Crystal & Functional & Activation barrier from the adsorbed reactant [eV] \\
\hline
SiBrCl* dissociation to SiBr* + Cl* over Si-terminated TiSi(210) (lattice constants b < c < a) & RPBE//rev-vdW-DF2 & 0.18 \\